formula	system	theory	remark	result
zinc-blende SiC (3C, F-43m) with 3.12% As substitution on the Si sublattice (1.5×10²¹ dopants/cm³)	neutral dopants on a regular lattice, r2SCAN cell of the dopant-free crystal, SOC off	LAK on r2SCAN geometries	not checked against measurements	rigid-band E<sub>F</sub> − E<sub>CBM</sub> of the pure host at equal electron concentration 0.627 eV; rigid-band density of states at the Fermi level of the undoped host at the same electron concentration 4e+21 per eV per cm³
ZnO:Hf (P6₃mc) with [Hf] = 8.8×10²⁰ cm⁻³ (2.08% of Zn sites)	neutral dopants on a regular lattice, r2SCAN cell of the dopant-free crystal, SOC off	HSE06 on r2SCAN geometries	not checked against measurements	rigid-band E<sub>F</sub> − E<sub>CBM</sub> of the pure host at equal electron concentration 1.443 eV; rigid-band density of states at the Fermi level of the undoped host at the same electron concentration 2.5e+21 per eV per cm³
Sb-doped SiGe (F-43m, 6.25% of Ge sites substituted, 1.5×10²¹ cm⁻³)	ordered alloy, neutral dopants in a periodic supercell, undoped r2SCAN lattice parameters, without SOC	HSE06 on r2SCAN geometries	not checked against measurements	rigid-band E<sub>F</sub> − E<sub>CBM</sub> of the pure host at equal electron concentration 0.370 eV; rigid-band density of states at the Fermi level of the undoped host at the same electron concentration 6.8e+21 per eV per cm³
GaN (P63mc) with Te on 2.78% of the N sites (1.2×10²¹ cm⁻³)	periodic array of neutral dopants, at the undoped r2SCAN lattice, no spin-orbit coupling	LAK on r2SCAN geometries	not checked against measurements	penetration of the Fermi level into the conduction band of the impurity-free host with as many electrons in a uniform positive background 1.304 eV